Computed values

MnCo4Ni3 [P-4m2] (+1.6% biaxial strain in the (100) plane) was studied in MEAM (force field), where its cell volume per atom equals 11 Å^3/atom. Within vdW-DF-C09, FePd [P3m1] is found to have an average DOS within approximately ±0.2 eV of the Fermi level of 1.012 states/eV per atom, a mean Fermi speed of 2.791 10⁵ m/s, a spin polarisation in the vicinity of the Fermi level of -69.02 % and a highest spin moment of any atom of 2.842 Bohr magnetons. Experiment gives FePd (CuAuI type, P4/mmm) an ordered moment of 2.85 μB (for Fe). Within LAK, Ba2HfRuO6 [P4/mmm] (+1.6% biaxial strain in the (001) plane, other dimensions held) (remark: not the ground state) is found to have a magnetic moment of 0.2 μB per atom. HfZr3Ti2N6 [Amm2] (-1.5% biaxial strain in the (001) plane) was studied in PBEsol, where its computed band gap Eg equals 0.0 eV. Mg2BiCl [R3m] was studied in HSE06, where its computed Eg (direct) equals 0.591 eV. Within PET-OMat-S (machine-learned potential), Hg2STe [P3m1] (+1% biaxial strain in the (0001) plane, other dimensions held) is found to have a lowest zone-center optical phonon frequency (negative if imaginary) of 18.43 cm-1. Cd2ZnF6 [P-3m1] was studied in PBEsol, where its electron effective mass equals 0.37 m0. Within GFN1-xTB (tight binding), SnGeSi6 [Cm] (-0.8% biaxial strain in the (010) plane) is found to have a cell volume per atom of 23 Å^3/atom. Sr3Nb2S7 [C2/m] (at 1.5 GPa) was studied in PBEsol, where its cell volume per atom equals 23 Å^3/atom. CdZn5STe5 [P3m1] was studied in Stillinger-Weber (force field), where its lowest zone-center optical phonon frequency (negative if imaginary) equals 29.44 cm-1. SnZnTe2 [R-3m] was studied in PET-OMAD-S (machine-learned potential) (remark: without LO-TO splitting), where its ω_max(Γ) equals 141 cm-1. ZrTiCo2Sb2 [P-4m2] was studied in BLYP, where its formation energy from the elements equals -0.6 eV atom⁻¹. MgB2Cl8 [P-3m1] was studied in PBE+D3(BJ) (remark: doubtful), where its orientationally averaged effective hole mass (harmonic average) equals 2.961 m0. AlN [F-43m] (+1.6% uniaxial strain along [111]) was studied in MEAM (force field), where its E_strain equals 2.153 meV per atom and its uniaxial tensile stress (negative in compression) equals 4.197 GPa. Within r2SCAN, MnNiPO5 [C2/c] is found to have a magnetic moment of 0.2 μB per atom. aluminum orthoarsenate [I-4] (+0.8% biaxial strain in the (001) plane) was studied in PBE, where its electron effective mass equals 0.64 m0.